Computed values

Formula  Case  Functional  Remark  Result
amorphous SiO2 with 4.1 OH per nm²  reaction OH* + phenol → OPh* + H2O, 1.45 nm² cell, gas at 10 Pa  transition-state theory on HSE06-D3(BJ)//r²SCAN+rVV10  r2SCAN+rVV10 missed its lab check on sticking probabilities; one patch of a glass that a learned potential made; the adsorbed and transition states count from slightly different forms of the surface; the slab has a lower form  base-10 logarithm of the per-site net rate in s⁻¹ at 150 °C, assuming no competing reactions -4.8; base-10 logarithm of the per-site net rate in s⁻¹ at 250 °C, assuming no competing reactions -3.8; base-10 logarithm of the per-site net rate in s⁻¹ at 350 °C, assuming no competing reactions -3.3; base-10 logarithm of the per-site net rate in s⁻¹ at 450 °C, assuming no competing reactions -2.9
a-Si3N4 with 4.3 NH2/nm² and 4.3 NH/nm²  reaction N-H* + Ru(EtCp)(dmpd) → N-Ru(EtCp)* + Hdmpd (Ru(EtCp)(dmpd) = (2,4-dimethylpentadienyl)(ethylcyclopentadienyl)ruthenium) at a full inhibitor layer of acetylacetone (enol) (bound by Hacac + NH2* → C5H7O2* + NH3; 3.4 per nm²), less one molecule per cell,, 1.16 nm² cell, gas at 10 Pa  transition-state theory on rev-vdW-DF2//r²SCAN+rVV10  not checked against measurements; a higher saddle may lie on the way; crowded by its periodic images; from a constrained structure, not a true saddle; its edge-sharing tetrahedra may be unusually reactive; one patch of a glass that a learned potential made; the constraint may raise the top; the separated products may be too high; the slab has a lower form; with estimated vibrations  base-10 logarithm of the per-site net rate in s⁻¹ at 150 °C, assuming no competing reactions -27.9; base-10 logarithm of the per-site net rate in s⁻¹ at 250 °C, assuming no competing reactions -22.9; base-10 logarithm of the per-site net rate in s⁻¹ at 350 °C, assuming no competing reactions -19.4